- one Pt adatom on a single-layer h-BN sheet: r²SCAN+rVV10 distance to the closest B atom at the transition state for the easiest surface hop 2.16 Å, zTS − z_top(clean) for the lowest-barrier hop 2.16 Å, QTAIM (Bader) charge at the saddle point of the lowest-barrier hop -0.10 e, magnitude of the Hirshfeld atomic spin population N↑ − N↓ of the adatom at the easiest hop's saddle point 0.00 μB